{"formula": "T′-CuLa2O4", "case": "+0.75% shear deformation between [100] and [001]", "xc": "MACE-MPA-0 (machine-learned potential)", "strain energy per atom [meV atom⁻¹]": 0.092, "shear stress [GPa]": 0.267}
{"formula": "KGeAsCl2", "sg": "P-6m2", "xc": "PET-OMat-S (machine-learned potential)", "bulk modulus K [GPa]": 20}
{"formula": "GeBi4Te7", "sg": "P-3m1", "xc": "LDA", "calculated bandgap energy [eV]": 0.34, "measured": "band gap 0.22 eV (0 K)"}
{"formula": "tetragonal Al4CuNi3", "sg": "P4/mmm", "xc": "EAM (force field)", "remark": "without LO-TO splitting", "highest optical phonon frequency at Γ [cm⁻¹]": 327}